Computed values

Compound & Space group & Case & Theory & Remark & Result \\
\hline
hexagonal VN & P6̄m2, no. 187 & vacancy-assisted Cd migration, substitutional on the N site, paired with V_N & DFT (r2SCAN) & a structure wasn't relaxed in its final electronic state & Bader charge on Cd in the most stable configuration 0.11 e; magnetic moment of Cd in the lowest-energy state 0.03 μ_B; relaxation volume Ω_rel of the lowest-energy state 15.2 Å^3; minimum Cd-N distance in the ground state 2.25 Å; minimum Cd-V distance in the ground state 2.36 Å \\
InAlP2 (P-4m2) with Ge on 3.12% of the In sites (3.4×10²⁰ cm⁻³) & - & ordered alloy, periodic array of neutral dopants, at the undoped r2SCAN lattice, no spin-orbit coupling & TASK on r2SCAN geometries & not checked against measurements & spin magnetic moment per dopant atom 0.93 μ_B; local spin moment m_Ge 0.19 μ_B; mag. moment on the atoms bonded to Ge 0.27 μ_B \\
amorphous Ga-Zn mixed oxide with a molar Ga-to-Zn ratio of 2:1 & - & O atom (bonded to 2 Ga and 1 Zn at 1.80 to 1.99 Å) (the higher in coupling of 2 such), undefected host, quenched structure no. 3 & HSE06 on r2SCAN geometries & such values missed their lab check; a learned potential made the glass & ¹⁷O C_Q 5.98 MHz \\
O vacancy near the interface of SiO₂ on the polar faces of Al₀.₂₅Ga₀.₇₅N & - & 5.9 Å into the amorphous SiO2 from interface 1, the metal face, (0001), of Al0.25Ga0.75N against SiO2, total charge 0, reaction: among the atoms of Si-Si + a free H atom, a step that forms Si-H & LC-ωPBE & one path at one site in one model; a more direct path may be much lower; a doubtful saddle; no saddle lies above both ends; not checked against measurements & TS energy relative to the neutral site and a gas-phase H atom 0.12 eV \\
wurtzite AlN & - & vacancy–Zr defect pair (V(Al)–Zr(Al)), charge +1, spin 3/2, about Cs symmetry, nucleus: Al with 4 N at 1.87 to 1.88 Å, 1.88 Å from the atom with the most spin, mean of 2 alike & DD-PBE0 on HSE06 geometries & the ground state is unsure & ²⁷Al quadrupolar coupling constant 2.92 MHz; N↑ − N↓ in the atom's Voronoi cell 0.000 electrons \\
an extra Ru atom in amorphous WO3 & - & mean over cells' lowest sites & DFT (r2SCAN) & not checked against measurements; a learned potential made the glass; charge or spin leaves the guest in some cells & ε(+/2+) − Ev 2.42 eV \\
wz-ZnO with a cation-site Ca concentration of 50% & - & cell and ions relaxed to zero stress, one Zn₂₄Ca₂₄O₄₈ SQS cell, single ferroelectric domain & hybrid DFT (HSE06) & not checked against measurements & elastic constant C11 141 GPa; elastic constant C12 95 GPa; elastic constant C13 82 GPa; elastic constant C33 81 GPa; elastic constant C44 46 GPa \\
C-type Y₂O₃ & - & vacancy–Zr defect pair (V(Y)–Zr(Y)), lowest-energy configuration for each charge state & hybrid DFT (HSE06) & not checked against measurements & change in defect formation energy at -1.5% volumetric strain under hydrostatic deformation, charge state -2, Fermi level at the VBM 42 meV; change in defect formation energy at +1.5% volumetric strain under hydrostatic deformation, charge state -2, Fermi level at the VBM -53 meV; change in defect formation energy at -2% biaxial strain in the (001) plane, most favorable orientation, charge state -2, Fermi level at the VBM -107 meV; change in defect formation energy at +2% biaxial strain in the (001) plane, most favorable orientation, charge state -2, Fermi level at the VBM -286 meV; formation energy at -1% strain under [110] uniaxial stress relative to the unstrained crystal, charge state -2, energetically most favourable orientation, Fermi level at the valence band maximum -59 meV; formation energy at +1% strain under [110] uniaxial stress relative to the unstrained crystal, charge state -2, energetically most favourable orientation, Fermi level at the valence band maximum -84 meV \\